Computed values

Compound, Space group, System, Functional, Remark, Result
GaIn5P2Sb4, Pmm2, "Mg substitutional on In (MgIn) (site 4 of 5), sublattice concentration 1/10", HSE06, doubtful: the cell isn't fully relaxed, calculated gap between the highest occupied and lowest unoccupied levels 0.000 eV; net spin magnetic moment per cell 0.250 μ_B; largest atomic spin magnetic moment 0.096 μ_B
InNp2Pd2(1 0 0) surface, P4/mbm, d_slab = 3.8 Å, r²SCAN, not the ground state, calculated band gap Eg 0.00 eV
O7PbZr3, P21/m, "P substitutional on O (PO) (site 6 of 7), sublattice concentration 1/28", PBEsol, -, net spin magnetic moment per cell 1 μ_B; largest atomic spin magnetic moment 0.362 μ_B
lead ferrotantalate(1 0 0) surface, I4/m, d_slab = 8.4 Å, r2SCAN+rVV10, not the ground state, ionisation energy 5.59 eV
S2SeSn6Te3(0 1 0) surface, C2/m, d_slab = 6.4 Å, r²SCAN, -, surface energy γ 0.46 J/m²
CdHg4Mg2Te7, Cm, "neutral Te vacancy defect (VTe) (site 7 of 7), cell size N_atoms = 42", PBEsol, -, calculated gap between the highest occupied and lowest unoccupied levels 0.120 eV
In4SnTe5(1 0 0) surface, I4/mmm, d_slab = 8.8 Å, PBEsol, -, density of electronic states g(E) within roughly 0.2 eV on either side of the Fermi level 0.457 states/eV per atom
Ag5MgSr, I-4m2, -, HSE06, -, density of electronic states g(E) within roughly 0.4 eV on either side of the Fermi level 0.312 states/eV per atom